Task: estimate the AM05 result for Sr3CoC3P2N [Pm].
Answer: calculated band gap E_g 0.5 eV

Task: estimate the DFT-PBEsol result for cubic LiNiSnTm [F-43m, No. 216].
Answer: calculated band gap E_g 0.0 eV

Q: What does vdW-DF-C09 give for BaRhSbO6 [P-31c]?
A: The calculated band gap E_g is 0.0 eV.

Task: estimate the HSE12s result for cubic Ca8Co [Fm-3m, No. 225] (uniaxial strain ∥ [110]: +0.75%).
Answer: calculated band gap E_g 0.0 eV

Q: What does WC give for orthorhombic GaSbSc2 [Cmcm, No. 63] (uniaxial strain ∥ [001]: -3.6%)?
A: The calculated band gap E_g is 0.0 eV.

Q: What does PBE0@PBE give for hexagonal La2O3 [P-3m1] (+2% uniaxial strain along [11-20])?
A: The calculated band gap E_g is 6.4 eV.
Measurements on unstrained La2O3 (P-3m1) find a band gap of 6.0 eV (approximate).

Q: What does DFT-PBEsol give for TiVO4 [Pmc21] (on the lattice of NbVO4)?
A: The calculated band gap E_g is 0.0 eV.

Q: What does rVV10 give for triclinic C20H10N4O2 [P-1, No. 2] (under 2 GPa pressure)?
A: The calculated band gap E_g is 1.1 eV.